Calculated properties

Compound	Space group	Theory	Remark	Result
trigonal ScMg2CuO4	P-3m1, No. 164	the study of doping limits (r2SCAN, against HSE06's band edges)	-	Fermi-level limit for hole doping, measured upward from the top of the valence band 0.08 eV; n-type dopability limit below the conduction-band minimum (CBM) 2.13 eV
trigonal In3Ir2	P-3m1, No. 164	r2SCAN+rVV10	-	cell volume per atom 19.2 Å³ per atom
Na2BiSbO6	R3	DFT (r2SCAN)	-	crystal density 5.76 g/cm3; E_hull (compound itself excluded from the hull) 3 meV/atom; cohesive energy of the solid 3.93 eV/atom
tetragonal Al2CuPN4	I-4, No. 82	DFT (r2SCAN)	-	ε_elec from r2SCAN 5.17
monoclinic GaIn3Ni8N2(001) surface	P21/m, No. 11	DFT (r2SCAN)	on (001), C next to Ni, O to Ga, In and Ni	dissociative chemisorption energy of CO2 with fragments on neighbouring sites at the r²SCAN level -0.48 eV
trigonal ZnLaSbTe	P-3m1, No. 164	r2SCAN+rVV10	-	cell volume per atom 32.1 Å³ per atom
triclinic ZnCu23As7PoS32	P1, No. 1	r2SCANh	-	computed bandgap energy 0.90 eV
rhombohedral Y2Cu2O3HSeS	R-3m, No. 166	r2SCAN+D4	-	net spin moment 0.00 μB/atom